- ZrNb2H6 (Immm, no. 71): G0W0 from r2SCAN G0W0 electron lifetime at 2 eV 4.4 fs, inelastic mean free path of electrons at 2 eV from one-shot GW 2.2 nm, inelastic mean free path of electrons at 5 eV from one-shot GW 0.8 nm, G0W0 hole lifetime at 2 eV 4.3 fs, hole λ_inel (2 eV, G₀W₀) 2.1 nm
- In2Ga3 (R-3m, no. 166): G0W0 from r2SCAN G0W0 electron lifetime at 2 eV 13.2 fs, inelastic mean free path of electrons at 2 eV from one-shot GW 13.6 nm, inelastic mean free path of electrons at 5 eV from one-shot GW 2.77 nm, G0W0 hole lifetime at 2 eV 10.0 fs, hole λ_inel (2 eV, G₀W₀) 10.6 nm
- Zr5GeSb3 (P63/mcm): G0W0 from r2SCAN G0W0 electron lifetime at 2 eV 7.6 fs, inelastic mean free path of electrons at 2 eV from one-shot GW 2.1 nm, inelastic mean free path of electrons at 5 eV from one-shot GW 0.4 nm, G0W0 hole lifetime at 2 eV 8.4 fs, hole λ_inel (2 eV, G₀W₀) 1.8 nm
- Ni3B (Pnma): G0W0 from r2SCAN G0W0 electron lifetime at 2 eV 5.7 fs, inelastic mean free path of electrons at 2 eV from one-shot GW 2.6 nm, inelastic mean free path of electrons at 5 eV from one-shot GW 0.8 nm, G0W0 hole lifetime at 2 eV 1.6 fs, hole λ_inel (2 eV, G₀W₀) 0.2 nm
- BiThTe (P4/nmm, no. 129): G0W0 from r2SCAN G0W0 electron lifetime at 2 eV 1.8 fs, inelastic mean free path of electrons at 2 eV from one-shot GW 0.3 nm, inelastic mean free path of electrons at 5 eV from one-shot GW 0.5 nm, G0W0 hole lifetime at 2 eV 16.9 fs, hole λ_inel (2 eV, G₀W₀) 10.2 nm
- Sc3In2Te6 (C2/m, no. 12): G0W0 from r2SCAN G0W0 electron lifetime at 2 eV 8.2 fs, inelastic mean free path of electrons at 2 eV from one-shot GW 1.3 nm, inelastic mean free path of electrons at 5 eV from one-shot GW 0.8 nm, G0W0 hole lifetime at 2 eV 6.0 fs, hole λ_inel (2 eV, G₀W₀) 1.2 nm
- Lu2CoGa8 (P4/mmm, no. 123): G0W0 from r2SCAN G0W0 electron lifetime at 2 eV 13.2 fs, inelastic mean free path of electrons at 2 eV from one-shot GW 8.6 nm, inelastic mean free path of electrons at 5 eV from one-shot GW 1.7 nm, G0W0 hole lifetime at 2 eV 6.8 fs, hole λ_inel (2 eV, G₀W₀) 2.5 nm
- Ni5Ge (Cmme, no. 67): G0W0 from r2SCAN G0W0 electron lifetime at 2 eV 4.8 fs, inelastic mean free path of electrons at 2 eV from one-shot GW 3.6 nm, inelastic mean free path of electrons at 5 eV from one-shot GW 1.2 nm, G0W0 hole lifetime at 2 eV 1.8 fs, hole λ_inel (2 eV, G₀W₀) 0.1 nm
- Zr2AlN MAX phase: G0W0 from r2SCAN G0W0 electron lifetime at 2 eV 7.6 fs, inelastic mean free path of electrons at 2 eV from one-shot GW 3.1 nm, inelastic mean free path of electrons at 5 eV from one-shot GW 0.6 nm, G0W0 hole lifetime at 2 eV 5.5 fs, hole λ_inel (2 eV, G₀W₀) 1.82 nm
- WC-type vanadium nitride: G0W0 from r2SCAN G0W0 electron lifetime at 2 eV 11.2 fs, inelastic mean free path of electrons at 2 eV from one-shot GW 3.6 nm, inelastic mean free path of electrons at 5 eV from one-shot GW 0.5 nm, G0W0 hole lifetime at 2 eV 6.2 fs, hole λ_inel (2 eV, G₀W₀) 2.7 nm
- YHf4N4 (I4/m, no. 87): G0W0 from r2SCAN G0W0 electron lifetime at 2 eV 8.2 fs, inelastic mean free path of electrons at 2 eV from one-shot GW 4.4 nm, inelastic mean free path of electrons at 5 eV from one-shot GW 0.8 nm, G0W0 hole lifetime at 2 eV 4.7 fs, hole λ_inel (2 eV, G₀W₀) 1.9 nm
- BaCuP (P6_3/mmc, no. 194): G0W0 from r2SCAN G0W0 electron lifetime at 2 eV 6.1 fs, inelastic mean free path of electrons at 2 eV from one-shot GW 3.0 nm, inelastic mean free path of electrons at 5 eV from one-shot GW 1.5 nm, G0W0 hole lifetime at 2 eV 5.9 fs, hole λ_inel (2 eV, G₀W₀) 1.8 nm
- Ba2IrAu (P-3m1, no. 164): G0W0 from r2SCAN G0W0 electron lifetime at 2 eV 4.5 fs, inelastic mean free path of electrons at 2 eV from one-shot GW 1.4 nm, inelastic mean free path of electrons at 5 eV from one-shot GW 0.7 nm, G0W0 hole lifetime at 2 eV 4.3 fs, hole λ_inel (2 eV, G₀W₀) 0.7 nm
- MgTi3N4 (Cmmm, no. 65): G0W0 from r2SCAN G0W0 electron lifetime at 2 eV 2.6 fs, inelastic mean free path of electrons at 2 eV from one-shot GW 0.46 nm, inelastic mean free path of electrons at 5 eV from one-shot GW 0.3 nm, G0W0 hole lifetime at 2 eV 9.2 fs, hole λ_inel (2 eV, G₀W₀) 3.9 nm
- Nb4CrSi3 (I4/mcm): G0W0 from r2SCAN G0W0 electron lifetime at 2 eV 7.0 fs, inelastic mean free path of electrons at 2 eV from one-shot GW 1.1 nm, inelastic mean free path of electrons at 5 eV from one-shot GW 0.5 nm, G0W0 hole lifetime at 2 eV 6.6 fs, hole λ_inel (2 eV, G₀W₀) 0.9 nm
- Co7Al3 (P4/mmm), start: r²SCAN: G0W0 from r2SCAN G0W0 electron lifetime at 2 eV 2.5 fs, inelastic mean free path of electrons at 2 eV from one-shot GW 1.6 nm, G0W0 hole lifetime at 2 eV 4.2 fs, hole λ_inel (2 eV, G₀W₀) 0.6 nm, inelastic mean free path of electrons at 5 eV from one-shot GW 1.3 nm
- MgRhP (P-62m, no. 189): G0W0 from r2SCAN G0W0 electron lifetime at 2 eV 6.2 fs, inelastic mean free path of electrons at 2 eV from one-shot GW 3.0 nm, inelastic mean free path of electrons at 5 eV from one-shot GW 1.3 nm, G0W0 hole lifetime at 2 eV 7.0 fs, hole λ_inel (2 eV, G₀W₀) 1.4 nm
- Pd2ZrIn (Fm-3m, no. 225): G0W0 from r2SCAN G0W0 electron lifetime at 2 eV 5.5 fs, inelastic mean free path of electrons at 2 eV from one-shot GW 1.47 nm, inelastic mean free path of electrons at 5 eV from one-shot GW 1.1 nm, G0W0 hole lifetime at 2 eV 5.6 fs, hole λ_inel (2 eV, G₀W₀) 2.7 nm
- ZrTa2N (P4/nmm): G0W0 from r2SCAN G0W0 electron lifetime at 2 eV 6.6 fs, inelastic mean free path of electrons at 2 eV from one-shot GW 3.5 nm, inelastic mean free path of electrons at 5 eV from one-shot GW 0.7 nm, G0W0 hole lifetime at 2 eV 3.6 fs, hole λ_inel (2 eV, G₀W₀) 1.09 nm
- δ-Pd2Al3 (P-3m1, no. 164): G0W0 from r2SCAN G0W0 electron lifetime at 2 eV 13.8 fs, inelastic mean free path of electrons at 2 eV from one-shot GW 11.8 nm, inelastic mean free path of electrons at 5 eV from one-shot GW 3.46 nm, G0W0 hole lifetime at 2 eV 10.2 fs, hole λ_inel (2 eV, G₀W₀) 6.2 nm
- molybdenum diphosphide (Cmc2_1, no. 36): G0W0 from r2SCAN G0W0 electron lifetime at 2 eV 13.5 fs, inelastic mean free path of electrons at 2 eV from one-shot GW 4.6 nm, inelastic mean free path of electrons at 5 eV from one-shot GW 1.2 nm, G0W0 hole lifetime at 2 eV 12.0 fs, hole λ_inel (2 eV, G₀W₀) 3.8 nm
- RuPt8 (I4/mmm, no. 139): G0W0 from r2SCAN G0W0 electron lifetime at 2 eV 4.6 fs, inelastic mean free path of electrons at 2 eV from one-shot GW 5.7 nm, inelastic mean free path of electrons at 5 eV from one-shot GW 2.6 nm, G0W0 hole lifetime at 2 eV 3.2 fs, hole λ_inel (2 eV, G₀W₀) 1.4 nm
- Na3Ba2Si2 (C2/m), start: r²SCAN: G0W0 from r2SCAN G0W0 electron lifetime at 2 eV 2.55 fs, inelastic mean free path of electrons at 2 eV from one-shot GW 1.2 nm, G0W0 hole lifetime at 2 eV 1.9 fs, hole λ_inel (2 eV, G₀W₀) 0.4 nm, inelastic mean free path of electrons at 5 eV from one-shot GW 0.4 nm
- ScZrN2 (P4/mmm, no. 123): G0W0 from r2SCAN G0W0 electron lifetime at 2 eV 6.5 fs, inelastic mean free path of electrons at 2 eV from one-shot GW 5.7 nm, inelastic mean free path of electrons at 5 eV from one-shot GW 1.3 nm, G0W0 hole lifetime at 2 eV 6.6 fs, hole λ_inel (2 eV, G₀W₀) 5.0 nm